Computed values

a free-standing (111) film of 6 cation layers cut from polar orthorhombic (Pca21) HfO2, polar axis c, with 1 × (OH⁻ added on the positive face and H⁺ added on the negative face) per 45 Å² cell by r2SCAN+rVV10 (remark: not checked against measurements) => effective coordination number in cation layer 1 (counted from the polarization's positive face) 6.1, effective coordination number in cation layer 2 (counted from the polarization's positive face) 6.8, effective coordination number in cation layer 3 (counted from the polarization's positive face) 6.8, effective coordination number in cation layer 4 (counted from the polarization's positive face) 6.8, effective coordination number in cation layer 5 (counted from the polarization's positive face) 6.8, effective coordination number in cation layer 6 (counted from the polarization's positive face) 5.9